HSE06 hybrid DFT gives the (110) surface of tetragonal ordered Ta$_{0.2}$Nb$_{0.8}$Ru [No. 83] (10.1 Å film) (remark: doubtful: it includes the strain energy of another functional's geometry) a surface formation energy of 2.54 J/m².
SG4 predicts that monoclinic Ga$_2$InAlAg$_4$S$_8$ [No. 12] (remark: doubtful: it includes the strain energy of another functional's geometry) has a heat of formation of -0.42 eV atom⁻¹.